Calculated properties

Q: What does transition-state theory on rev-vdW-DF2//r²SCAN+rVV10 give for the reaction H2(g) + Cl* → H* + HCl(g) (exchange with a surface group; the two bonds swap partners) at a surface Si atom on Cl-covered Si(001)-2×1, strained by −1.5% in its plane (2.29 nm² cell) (remark: not checked against measurements)?
A: The log10 r (r in s⁻¹ per free site), from the gas phase at 1 Torr and 400 °C is -10.7, the log10 r (r in s⁻¹ per free site), from the gas phase at 1 Torr and 600 °C is -7.3, the log10 r (r in s⁻¹ per free site), from the gas phase at 1 Torr and 800 °C is -5.1 and the log10 r (r in s⁻¹ per free site), from the gas phase at 1 Torr and 1000 °C is -3.6.